DFT results

formula & space group & case & functional & remark & ΔE_f [eV/atom] \\
\hline
CoPt₂Zn & No. 99 & - & SevenNet-0 (machine-learned potential) & - & -0.13 \\
C₂N₂O₃ & No. 62 & - & DFT-LDA & doubtful: it includes the strain energy of another functional's geometry & 0.34 \\
TaNi₅ & No. 189 & - & SevenNet-l3i5 (machine-learned potential) & - & -0.26 \\
Cu₂SrSnSe₄ & No. 121 & - & r2SCAN meta-GGA & - & -0.77 \\
ScIr₂Cd & No. 225 & - & r2SCAN meta-GGA & - & -0.46 \\
Fe3Zn & Fm-3m & - & SevenNet-l3i5 (machine-learned potential) & - & 0.05 \\
ScWO₄ & No. 88 & - & DFT (PBEsol) & - & -2.63 \\
BAl₂Sb₂As & No. 156 & - & r2SCAN meta-GGA & - & 0.19 \\
Pd₂Ni₂GeSi & No. 99 & - & RPA@r²SCAN & - & -0.51 \\
PtHg₅ & No. 189 & - & BEEF-vdW & - & 0.31 \\
NbW₄CrN₆ & No. 187 & ferromagnetic configuration & SCAN & doubtful: it includes the strain energy of another functional's geometry & -0.36 \\
CoPtAs & No. 129 & - & HSE06 hybrid DFT & doubtful: it includes the strain energy of another functional's geometry & -0.10 \\
RhGa₂Al₆ & No. 189 & - & mBEEF & - & -0.33 \\
BaSrPb4 & P2/m & - & WC & doubtful: it includes the strain energy of another functional's geometry & -0.46 \\
Zr₂C & No. 164 & - & DFT (PBEsol) & - & -0.65 \\
B₃AlN₃As & No. 25 & - & r2SCAN meta-GGA & - & -0.69 \\